First-principles data

BaVSnF6 [P1], neutral Ba interstitial, 27-atom cell
functional: PBEsol
maximum change in position of a host atom: 2.598 Å

La2TaNbO8 [C2], neutral Ar interstitial, 24-atom cell
functional: HSE06
maximum change in position of a host atom: 0.321 Å